{"compound": "CuAl2-type NiTa2", "space_group": "I4/mcm", "system": "Ti_{Ni}, substituted fraction x = 1/8", "method": "r2SCAN+rVV10", "substitution energy [eV]": 2.0}
{"compound": "MnO4Ti", "space_group": "P21/c", "system": "neutral V_{O} (next to 1 Mn and 2 Ti), 36-atom host supercell, chemical potentials taken from the elemental phases", "method": "DFT (r2SCAN)", "formation energy [eV]": 3.7}
{"compound": "AsKLi2", "space_group": "Pmmn", "system": "(010) facet, 9.9 Å thin film", "method": "DFT (r2SCAN)", "calculated band gap [eV]": 1.3}
{"compound": "MgTe2Zn", "system": "film, in (110) orientation,, thickness ≈ 11 Å, S substituted for the outermost Te", "method": "HISS", "calculated band gap [eV]": 2.8}
{"compound": "rhombohedral C6Ca", "system": "Zr_{Ca}, substituted fraction x = 1/8", "method": "DFT (PBEsol)", "density of states within about 0.4 eV of the Fermi level [states/eV per atom]": 0.187}
{"compound": "Na2AgBi3ZrS8", "space_group": "C2/m", "method": "B1WC", "calculated band gap [eV]": 1.8}
{"compound": "Hf2Ir9Nb", "space_group": "P-3m1", "method": "SevenNet-0 (machine-learned potential)", "formation energy [eV per atom]": -0.7}
{"compound": "montebrasite (AlHLiO5P)", "system": "Sn_{P}, substituted fraction x = 1/4", "method": "DFT (PBEsol)", "substitution energy [eV]": 7.0}